Computed values

r²SCAN predicts that Hf3TiC2Si2 (space group P3m1) has a volume of 14.8 Å³ per atom.
PET-OMAD-S (machine-learned potential) predicts that SnSi2 (tin silicide) (space group Imma, No. 74) (pressure: 1 GPa) has a volume of 23.7 Å³ per atom.